First-principles data

r2SCAN meta-GGA run on Ho₄Tl₂O₉ (C2/m) (remark: 4f levels left out) finished: calculated band-gap energy = 1.9 eV
HSE06 hybrid DFT run on Tl3VS4 (I-43m) finished: calculated band-gap energy = 2.8 eV [measured: band gap 1.76 eV (cubic, photoconductivity)]